DFT results

transition-state theory on optB88-vdW//r2SCAN+rVV10 run on TiN (100), bare, reaction [C6H5N]H* + InCp → [C6H5N]In* + CpH (InCp = (cyclopentadienyl)indium) at a full inhibitor layer of aniline (bound by aniline → C6H6N* + ½ H2; 4.5 per nm²), less one molecule per cell,, 1.78 nm² cell, gas at 10 Pa (remark: not checked against measurements; its electronic state is in doubt; with estimated vibrations) finished: Arrhenius activation energy for reaction from the adsorbed state (250 °C) = 1.43 eV, log k (base 10, k in s⁻¹) for the surface reaction from the adsorbed state at 250 °C = -1.3
transition-state theory on ωB97M-V//r2SCAN+rVV10 run on low-cristobalite SiO₂(101) carrying 4.9 single (non-geminal) silanols per nm², reaction O-H* + RuCp2 → O-Ru(C5H5)* + CpH (RuCp2 = bis(cyclopentadienyl)ruthenium), 1.63 nm² cell, gas at 10 Pa (remark: r2SCAN+rVV10 missed its lab check on sticking probabilities) finished: Arrhenius activation energy for reaction from the adsorbed state (250 °C) = 2.05 eV, log k (base 10, k in s⁻¹) for the surface reaction from the adsorbed state at 250 °C = -7.3, log10 of the backward rate constant (s⁻¹) at 250 °C = 7.8, log10 of the site-normalised forward rate (s⁻¹) at 250 °C, reverse step neglected = -12.5